According to DD-r2SCANH, NaLi3S4 in C222 has a calculated E_g of 3.51 eV.
At the r²SCAN level, the (100) surface of SrZnRhSn2 in P4/nmm (4.6 Å film) shows a calculated E_g of 0.00 eV.
At the r²SCAN level, the Sr3Al2Ge4(110) surface in C2/m (7.9 Å film) (remark: doubtful: the gap is so narrow that the bands may be crossed or inverted) shows a calculated E_g of 0.06 eV.
According to PBEsol, Mn4PSb3 in Pm has a calculated E_g of 0.00 eV.
At the vdW-DF-cx level, the Au6AgIn2(100) surface in P42/mnm (4.4 Å film) shows a calculated E_g of 0.00 eV.
At the r2SCAN+D3(BJ) level, MgIn2Ga in F222 shows a calculated E_g of 0.00 eV.
According to HISS, the ReO3-type CaZrF6(001) surface (8.5 Å film) has a calculated E_g of 10.26 eV.
According to HISS, ScRhPt2 in C2/m has a calculated E_g of 0.00 eV.
According to HSE06, the Ti4Ir3(0001) surface in P63/m (11.0 Å film) has a calculated E_g of 0.00 eV.
At the HSE12 level, the Zr5TiZn6(010) surface in Cmmm (6.9 Å film) shows a calculated E_g of 0.00 eV.
At the HSE06 level, the MgNb2S4(001) surface in Pnnm (5.0 Å film) (remark: doubtful) shows a calculated E_g of 0.54 eV.
At the PBEsol level, In3Al2Sb5 in R3m shows a calculated E_g of 0.22 eV.
According to HSE06, a 2D sheet of Pb2GeBr6 in P-31m (1 layer) has a calculated E_g of 3.35 eV.
At the HSE06 level, Ba4Sr4Si3Ge in P-43m shows a calculated E_g of 0.55 eV.
At the HISS level, the SrPtIn(001) surface in P213 (7.0 Å film) shows a calculated E_g of 0.00 eV.
According to HSEsol, a slab model of the (11-20) surface of Hf3TiP4 (about 7 Å thick) has a calculated E_g of 0.00 eV.
According to HSE06, Sr2Si3 in Cmcm has a calculated E_g of 0.00 eV.
At the HSE06 level, a sheet of Cu2CrS4 in P-42m (1 layer) (remark: doubtful: the run may have ended in a false, metastable or unconverged electronic or spin state) shows a calculated E_g of 1.26 eV.
According to HSE06, the (100) surface of CsRbPdS2 in Imm2 (11.0 Å film) has a calculated E_g of 1.06 eV.
At the PBEsol level, the Zr3Ir2NiZnAl2(010) surface in Amm2 (6.1 Å film) shows a calculated E_g of 0.00 eV.
At the WC level, a slab model of the (110) surface of Hf2Au3Cu (about 7 Å thick, with Hg for the outermost Au) shows a calculated E_g of 0.00 eV.
According to optB88-vdW, the La2RhSn4(110) surface in Amm2 (4.8 Å film) has a calculated E_g of 0.00 eV.
At the HSE06 level, Pt2CuIn4 in R-3m shows a calculated E_g of 0.00 eV.
At the HSE06 level, BiSb3Te3S3 in Pm shows a calculated E_g of 0.78 eV.